Computed values

- Mg3ZnO4 (magnesium zinc oxide) in No. 156, -2% [0001] uniaxial strain: BLYP theoretical minimum direct energy gap 2.340 eV